* ordered Mg0.75Cd0.25Te (space group No. 215), rhodium-for-cadmium substitution (Rh_Cd), ordered alloy: HSE06 shortest Rh–Te separation, defect charge -1 2.69 Å, Δr(Rh) from the lattice site, q = -1 0.26 Å
* ZnTe (space group No. 216), rhodium-for-zinc substitution (Rh_Zn): r2SCAN+rVV10 shortest Rh–Te separation, defect charge 0 2.65 Å, Δr(Rh) from the lattice site, q = 0 0.07 Å, shortest Rh–Te separation, defect charge -1 2.61 Å, Δr(Rh) from the lattice site, q = -1 0.22 Å, shortest Rh–Te separation, defect charge -2 2.57 Å, Δr(Rh) from the lattice site, q = -2 0.10 Å